Simulation summary

We ran DFT-r2SCAN on N4 Ti2 Y3 (space group No. 164) and found that its median-to-maximum ratio of the plasma frequencies along the three principal axes is 1, its planar-surface α_s is 46 %, its visible light transmittance of a film 10 nm thick is 52 %, its negative of the ratio of the real to the imaginary part of the permittivity at 633 nm is 0.68, its R(633 nm) is 62 % and its polarization contrast in reflectance at 633 nm is 2 points. When AgBe2GaSe4 (space group I-42m) is calculated with DFT-r2SCAN, the r2SCAN Boltzmann-transport lattice thermal conductivity κ_l along the best-conducting direction at 300 K is 6.01 W/(m·K). We ran r²SCAN+rVV10 on Zn2Si2As3P (space group C2) and found that its average volume per atom is 20.6 Å³/atom. We ran DFT-r2SCAN on As3 W2 (space group No. 12) and found that its photon-energy span of the hyperbolic band is 0.00 eV, its C*_ab is 0.0, its perceptual lightness L* is 72.1, its CIE a* is 0.00, its CIELAB b* is 0.0 and its minimum principal-axis plasma energy ħω_p,min is 2.12 eV.